First-principles data

## M'-type lutetium orthotantalate, biaxially strained by +3% in the (001) plane, cell otherwise fixed
DFT (PBE) results
average electron effective mass: 2.42 m_e

## rhombohedral lanthanum ruthenium aluminum oxide (La₂RuAlO₆) (space group #148), -1.5% uniaxial strain parallel to [0001]
SevenNet-l3i5 (machine-learned potential) results
E_strain: 1.257 meV per atom
uniaxial stress σ (positive in tension): -2.261 GPa